Computed values

Q: What does r²SCAN give for Zn substituting for Si at the (131) twin boundary in C54 TiSi2 (one solute atom per 0.73 nm², with a the shortest axis and c the longest) (remark: not checked against measurements)?
A: The solute-induced change in the work of separation per solute atom in the Rice-Wang model, solute staying where cleavage leaves it (negative = embrittling) is 0.10 eV, the ΔW_sep per unit area, no solute redistribution after cleavage is 0.02 J/m2 and the solute segregation energy to the free surface of TiSi2, substitutional bulk reference, no migration to another surface site after cleavage (negative favours segregation) is -0.47 eV.

Q: What does RPBE give for Fe segregated at the Σ5 (210)[001] symmetric tilt grain boundary in bcc Mo (A = 0.89 nm² per solute) (remark: only its sign in r2SCAN was checked against measurements)?
A: The free-surface minus interface segregation energy per solute atom (Rice-Wang, negative = embrittling), with the most stable site on either fracture surface is -0.03 eV.